When a surface Pd atom (bonded to 9 Pd, and to C of the adsorbate; 0.2 Å above the adsorbate-free surface's top heavy atom) beside intact adsorbed pyridine on bare (111)-oriented palladium surface (coverage 0.95 per nm²) is calculated with r2SCAN ΔSCF on r2SCAN+rVV10 geometries (remark: its lab check passed, but had no case like this), the core-level Pd 3d5/2 binding energy (from the Fermi level, calibrated to one measured line) is 335.42 eV, the core-level Pd 3d5/2 binding-energy shift (relative to the substrate's own line) is 0.33 eV, the initial-state part of the Pd 3d5/2 shift (relative to the substrate's own line) is -0.09 eV and the final-state (screening) part of the Pd 3d5/2 shift (relative to the substrate's own line) is 0.42 eV.